DFT results

Q: What does DFT-HSE06 give for Ga2F3 (C2/m)?
A: The cell volume per atom is 14.8 Å³/atom.